{"compound": "a-In–Ga–Zn–O with cation ratio In:Ga:Zn = 2:1:3", "system": "O atom (bonded to 2 In, 1 Ga and 1 Zn at 1.90 to 2.17 Å), defect-free, quenched sample 2", "method": "HSE06 on r2SCAN geometries", "remark": "such values missed their lab check; a learned potential made the glass", "quadrupole coupling C_Q of ¹⁷O [MHz]": -1.58}
{"compound": "amorphous In-Zn oxide (In:Zn = 1:3)", "system": "O atom (bonded to 2 In and 2 Zn at 1.97 to 2.24 Å), defect-free, quenched sample 4", "method": "LAK on r2SCAN geometries", "remark": "such values missed their lab check; a learned potential made the glass", "quadrupole coupling C_Q of ¹⁷O [MHz]": -2.21}